First-principles data

r²SCAN run on NaAgS5 in P2/c finished: G-modulus = 7 GPa, modulus of elasticity in tension = 18 GPa
r²SCAN run on cubic Ba4KB3N6 in Im-3m, no. 229 finished: G-modulus = 31 GPa, modulus of elasticity in tension = 80 GPa
r2SCAN+rVV10 run on trigonal Cd2BaP2 in P-3m1, no. 164 finished: G-modulus = 36 GPa, modulus of elasticity in tension = 89 GPa
r2SCAN+U run on MnSn(PO4)2 in P21/m finished: G-modulus = 38 GPa, modulus of elasticity in tension = 89 GPa